{"compound": "Al₈As₃PSb₄", "space_group": "C2, monoclinic", "method": "HSE", "E_form [eV atom⁻¹]": -0.45}
{"compound": "Mg4Pd5Au", "space_group": "P4/mmm", "method": "GGA-PBEsol", "V/N [Å3/atom]": 15.6}
{"compound": "BiSb₂Te₄", "space_group": "R3̄m, rhombohedral", "system": "neutral vacancy on the Bi sublattice, 28-atom cell, from the pure elements", "method": "MS1", "remark": "doubtful: it includes the strain energy of another functional's geometry", "ΔEf [eV]": -0.50}
{"compound": "(110)-oriented Ag₂HgGeS₂Se₂ surface", "space_group": "Fmm2, orthorhombic", "system": "11.5 Å film", "method": "optPBE-vdW", "remark": "doubtful: it includes the strain energy of another functional's geometry", "surface energy per unit area [J m⁻²]": 0.48}
{"compound": "ordered SnS₀.₂Se₀.₈", "space_group": "I4/mmm, tetragonal", "method": "GGA-PBEsol", "V/N [Å3/atom]": 25.7}
{"compound": "Rh₂In₂Sn", "space_group": "P4/mbm, tetragonal", "system": "Si substituting for Sn, 1 in 6", "method": "HSE", "electronic DOS in a window of about ±0.4 eV centered on the Fermi energy [states/eV per atom]": 0.337}
{"compound": "(100)-oriented CuZn₂Al surface", "space_group": "Pmmn, orthorhombic", "system": "8.6 Å film", "method": "HISS", "remark": "doubtful", "electronic DOS in a window of about ±0.2 eV centered on the Fermi energy [states/eV per atom]": 0.204}
{"compound": "Ga₃B₁₅P₁₆O₂", "space_group": "Cm, monoclinic", "system": "close pair", "method": "HSE", "electronic DOS in a window of about ±0.4 eV centered on the Fermi energy [states/eV per atom]": 0.027}
{"compound": "Ca₄GaSb", "space_group": "P4/mmm, tetragonal", "system": "neutral vacancy on the Ca sublattice, 24-atom cell", "method": "HSE", "electronic DOS in a window of about ±0.4 eV centered on the Fermi energy [states/eV per atom]": 0.403}
{"compound": "(001)-oriented Rh₈Sn surface", "space_group": "I4/mmm, tetragonal", "system": "3.8 Å film", "method": "GGA-PBEsol", "electronic DOS in a window of about ±0.2 eV centered on the Fermi energy [states/eV per atom]": 2.107}
{"compound": "Ba2LaAg6", "space_group": "P6/mmm", "system": "(10-10) surface, 14.4 Å film", "method": "HSE", "remark": "doubtful: it includes the strain energy of another functional's geometry", "surface energy per unit area [J m⁻²]": 0.61}
{"compound": "CaCu₂O₃", "space_group": "Pmmn, orthorhombic", "system": "Pb substituting for Cu, 1 in 16", "method": "BEEF-vdW", "electronic DOS in a window of about ±0.4 eV centered on the Fermi energy [states/eV per atom]": 0.298}